Calculated properties

- NbO₂ [P2₁/c, #14], without spin polarization: r2SCAN energy of cohesion 6.79 eV/atom, electronic DOS g(EF) 0.119 per eV per atom [expt.: NbO2 (tetragonal, I41/a): cohesive energy = 6.9272 eV per atom (0 K)]
- Ag2HgSnTe4 [I-42m], (105) surface: r2SCAN+rVV10 surface energy σ 0.40 J m⁻²
- CuSc3O6 [P-1]: PET-MAD, harmonic, on a structure that the potential relaxed and DFT didn't lowest Γ-point optical phonon frequency from a machine-learned potential (negative if imaginary) 146 cm⁻¹, ML-potential frequency of the top Gamma-point phonon excluding the LO shift 683 cm⁻¹, lowest vibrational wavenumber among modes that double the unit cell (machine-learned force field, negative when imaginary) 86 cm⁻¹, frequency of the most unstable phonon mode with a machine-learned interatomic potential (negative, or 0 if all modes are stable) 0 cm⁻¹, highest phonon wavenumber calculated with a machine-learning force field 704 cm⁻¹, average phonon frequency from a machine-learning interatomic potential 371 cm⁻¹
- LaGeNbSe5 [P1]: r2SCAN+rVV10 average volume per atom 25.7 A^3/atom
- NaScTe₂ [R3̄m, #166]: r2SCAN+rVV10 heat of formation -1.41 eV/atom
- Co₃Au [Pmmn, #59]: r2SCAN heat of formation 0.14 eV/atom
- Sr2MnS3 [Pnma]: r2SCAN calculated minimum vertical gap between the valence and conduction bands 2.20 eV
- Rb₂CuS₂ [Immm, #71]: r2SCANh heat of formation -0.91 eV/atom
- Cr2Mn2Fe2Si5 [Ibam], double counting: fixed, kelvin: 600: PBEsol+DMFT at 600 K with a fixed double counting, paramagnetic band gap of the paramagnetic state from DMFT 0.0 eV, DFT+DMFT mass enhancement factor 1.79, linear specific-heat coefficient γ (DMFT, per f.u.) 63.6 mJ/(mol K²), largest PM-state long-lived site magnetic moment along one axis calculated with DMFT 0.80 μB, largest DMFT instantaneous on-site magnetic moment (z component) 2.09 μB
- Co₄Sn [I4/m, #87]: r2SCAN D_calc 9.22 g/cm^3, E_hull (compound itself excluded from the hull) 163 meV per atom, energy of cohesion 4.27 eV/atom, electronic DOS g(EF) 0.57 per eV per atom
- BiMg2Se3F [P1]: r2SCAN+rVV10 calculated bandgap energy 0.72 eV
- Y2Mn3P4 [P21/m]: r2SCAN+rVV10 highest magnetic moment on any atom 3.77 μB, magnetization 0.00 T, E(lowest non-FM order) − E(FM) -342 meV per magnetic atom
- Mg₃(BO₃)(OH)₃ [P6̄m2, #187]: r2SCAN+rVV10 heat of formation -2.17 eV/atom
- Mn₅Co₂Al [P4/mmm, #123]: r2SCAN net magnetization 1.70 μ_B/atom
- PrCoO₃ [Cmcm, #63], double counting: following, kelvin: 600: PBEsol+DMFT at 600 K, paramagnetic (remark: 4f levels left out; 4f moments left out) PM-phase electronic gap within DMFT 2.4 eV, largest PM-state long-lived site magnetic moment along one axis calculated with DMFT 3.61 μB, largest DMFT instantaneous on-site magnetic moment (z component) 3.66 μB
- PdO₂ [P3̄m1, #164]: r2SCAN+U calculated minimum vertical gap between the valence and conduction bands 1.78 eV
- Ag₃GaSiO₅ [C2/c, #15]: r2SCAN D_calc 6.03 g/cm^3, E_hull (compound itself excluded from the hull) 83 meV per atom, energy of cohesion 4.47 eV/atom
- TaSiN3 [Pmn21]: r2SCAN average volume per atom 11.6 A^3/atom
- V₃Ni₂N [P4₁32, #213]: r2SCAN (remark: the magnetic order is undecided) net magnetization 0.00 μ_B/atom
- TiAg₅Hg [P2₁/m, #11]: r2SCAN highest magnetic moment on any atom 0.63 μB, magnetization 0.00 T, absolute DOS spin polarization at EF 0.00 %, E(lowest non-FM order) − E(FM) -8 meV per magnetic atom
- Sr₂LaCoO₅ [P2₁/m, #11]: r2SCAN+U net magnetization 0.00 μ_B/atom
- Ba₂Ti₂Te₅ [P1̄, #2]: r2SCAN calculated bandgap energy 0.00 eV
- ScPdAs [Pnma, #62]: r2SCAN+rVV10 bulk modulus B 136 GPa
- ordered ScGa₀.₅Al₀.₅ [Fm3̄m, #225]: r2SCAN average volume per atom 18.9 A^3/atom
- ZrNbSi₂ [P2₁/m, #11]: r2SCAN average volume per atom 16.4 A^3/atom
- beta-Mn-type Mo₃Al₂C, (210) surface: r2SCAN surface energy σ 2.42 J m⁻²
- Zn₃AlAs₃ [Cm, #8], without spin polarization: r2SCAN+rVV10 D_calc 5.14 g/cm^3, energy of cohesion 2.85 eV/atom
- Mg2Ta2O5 [C2/m]: r2SCAN D_calc 8.20 g/cm^3, E_hull (compound itself excluded from the hull) 69 meV per atom, energy of cohesion 6.49 eV/atom
- HoIr₃B [Pm3̄m, #221]: PBEsol D_calc 17.28 g/cm^3, E_hull (compound itself excluded from the hull) 42 meV per atom, electronic DOS g(EF) 0.47 per eV per atom
- Be₂SiON₂ [Pmc2₁, #26]: r2SCAN net magnetization 0.00 μ_B/atom
- AlSnN [P3m1, #156]: r2SCAN+rVV10 heat of formation -0.96 eV/atom
- Rb₆As₂TeSe₃S₄ [P2₁/m, #11]: GW (G0W0@r2SCAN) calculated bandgap energy 3.53 eV